When the reaction P-O + NH3 → P-NH2 + H-O of one molecule with one P-O bond in phosphosilicate glass with one P to eight Si (modelled as Si32P4O74) (at one 1.58 Å bond picked for a low transition state, with the attacked P bonded to 4 O, and the leaving O to 2 P at an angle of 132° to the bond, with the molecule beside it, before it reacts) is calculated with r2SCAN+rVV10 (remark: the glass is a bond-switching model; other bonds change too), the q_Bader(attacked P) is 3.77 e, the Bader charge on the leaving O atom is -1.55 e, the Bader charge on the N atom of the molecule is -1.43 e and the net Bader charge on the transferring H is 0.49 e.

We ran r2SCAN+rVV10 on the reaction P-O + H2 → P-H + H-O of one molecule with one P-O bond in Si28B6P4O75 model of BPSG with three B and two P for every 14 Si (after reaction at one typical site with bond length 1.57 Å, attacked P bound to 4 O, leaving O bound to 1 P and 1 Si with a bond angle of 128°) (remark: the glass is a bond-switching model) and found that its q_Bader(attacked P) is 3.49 e, its Bader charge on the leaving O atom is -1.45 e, its net Bader charge on the reacting molecule's attacking H is -0.50 e and its net Bader charge on the transferring H is 0.64 e.